Calculated properties

Cu2HgSiSe2Te2 (C2), substitutional S impurity at the Te site (STe), 1-in-8 replacement by vdW-DF2 (remark: doubtful: it includes the strain energy of another functional's geometry) -> substitution energy -0.7 eV
ScTi3Fe8 (R3m), substitutional Mn impurity at the Fe site (MnFe) (site 1 of 4), 1-in-24 replacement by DFT-r2SCAN (remark: doubtful) -> density of states within about 0.4 eV of the Fermi level 0.548 states/eV per atom, spin polarisation near the Fermi level -10.51 %, net spin moment of the cell 40.72 μB, largest spin moment on one atom 2.874 μB
Ni6AgBi (P4/mmm) by SOGGA -> energy of formation 0.2 eV/atom
Ir5In2Sn5 (I4mm), neutral In antisite on the Ir site (InIr) (9-fold site), 36-atom simulation cell by r2SCAN+SOC -> density of states within about 0.4 eV of the Fermi level 0.366 states/eV per atom
Ti2NiAs (P21/m), (010) facet, 5.4-Å-thick slab by DFT-PBEsol -> density of states within about 0.2 eV of the Fermi level 1.366 states/eV per atom
Au2SbTe (R-3m), (11-20) facet, 6.1-Å-thick slab by DFT (LDA) -> work function 4.5 eV
CsZnAs (P-6m2) by r2SCAN+SOC -> mean electron mass 0.09 m_e
Ca2Cu2AsSb (P-6m2), (11-20) facet, 8.6-Å-thick slab by r2SCAN+rVV10 -> surface energy 1.1 J/m2
HfZr3Ni4Ge4 (Pm) by DFT-PBEsol -> volume 15 Å³/atom
gittinsite (CaZrSi2O7) by TASK -> computed widest gap near the Fermi level 6.238 eV, computed gap between filled and empty levels 6.238 eV
In5GaP5As (Cm) by DD-r2SCANH -> computed widest gap near the Fermi level 1.447 eV, computed gap between filled and empty levels 1.447 eV
Ru3CoAl4 (I4/mmm), (100) surface, 6.2 Å film by PBEsol+SOC -> work function 4.9 eV
WMo11 (Immm), neutral W antisite on the Mo site (WMo) (site 2 of 5), 24-atom simulation cell by DFT-r2SCAN -> density of states within about 0.4 eV of the Fermi level 0.579 states/eV per atom
RbSnCl3 (P21/m) by MACE-MPA-0+D3(BJ) (machine-learned potential) -> volume 33 Å³/atom
Sc3TiIr4 (P4/mmm) by DFT-HSE06 -> computed band gap 0.0 eV
MgZr3Pt2PdAl2 (Amm2), (110) surface, 5.2 Å film by DFT-r2SCAN -> density of states within about 0.2 eV of the Fermi level 0.731 states/eV per atom
Sc2PBi (R3m), (11-20) surface, 7.4 Å film by DFT-PBEsol -> surface energy 1.2 J/m2
Sc3CoCu2 (Cmmm), W substituting for Sc (8-fold site), 8.33% W by DFT-HSE06 -> density of states within about 0.4 eV of the Fermi level 0.524 states/eV per atom, spin polarisation near the Fermi level 6.71 %, net spin moment of the cell 1.239 μB, largest spin moment on one atom 1.724 μB
cesium strontium bromide (R3c), (11-20) facet, 12.5-Å-thick slab by PBEsol+D3(BJ) (remark: doubtful: it includes the strain energy of another functional's geometry) -> surface energy 0.3 J/m2
YCu4Al2 (I4/mmm), substitutional Au impurity at the Cu site (AuCu), 1-in-16 replacement by DFT-PBEsol -> substitution energy -0.6 eV
SnHgS2 (R-3m), (11-20) surface, 3.6 Å film by DFT-HSE06 -> surface energy 0.1 J/m2
Ru2Ir2CuAl3 (R-3m), (10-10) surface, 4.9 Å film by DFT-PBEsol -> mean distance to the nearest neighbour 2.498 Å, distance between the film's outermost nuclei 3.573 Å, shortest distance between two atoms 2.442 Å
Sc3AsTe3 (P21/m) by DFT-PBEsol -> lowest optical phonon at the zone centre (negative if imaginary) 50.45 cm⁻¹
BaScCuSe3 (P21/m) by TM -> mean electron mass 0.54 m_e
Sc4GaAl3N8 (Cm), substitutional C impurity at the N site (CN) (site 6 of 8), 1-in-24 replacement by DD-r2SCANH -> computed widest gap near the Fermi level 2.574 eV, computed gap between filled and empty levels 2.574 eV, net spin moment of the cell 1 μB, largest spin moment on one atom 0.370 μB
Pt2Sn3 (R-3c), substitutional Bi impurity at the Sn site (BiSn), 1-in-18 replacement by optB86b-vdW -> density of states within about 0.4 eV of the Fermi level 0.424 states/eV per atom
cubic yttria (Ia-3), substitutional Pd impurity at the Y site (PdY) (site 1 of 2), 1-in-16 replacement by PBEsol+SOC -> net spin moment of the cell 0.996 μB, largest spin moment on one atom 0.555 μB, largest orbital moment on one atom, in size 0.130 μB
Hf3Zr3CN3 (Cm), substitutional vanadium impurity at the Hf site (next to 3 N), 1-in-9 replacement by DFT-HSE06 -> substitution energy 1.3 eV
Pt3Au2Cu4 (C2/m) by DFT (LDA) -> density of states within about 0.2 eV of the Fermi level 0.421 states/eV per atom
RhPtPdSn (Pmmm), neutral Sn vacancy, 32-atom cell, from the pure elements by PET-OMAD-S (machine-learned potential) -> defect formation energy 3.8 eV
IrSF (R3m) by HSE06+D3(BJ) -> computed widest gap near the Fermi level 2.372 eV, computed gap between filled and empty levels 2.372 eV
ZrPd5In4 (P4/mmm), (110) facet, 9.4-Å-thick slab by DFT-PBEsol (remark: doubtful) -> density of states within about 0.2 eV of the Fermi level 0.454 states/eV per atom